Simulation summary

| Crystal | Space group | Method | Fermi velocity averaged over the Fermi surface [10⁵ m/s] |
|---|---|---|---|
| InBi | P4/nmm, #129 | AM05 | 6.514 |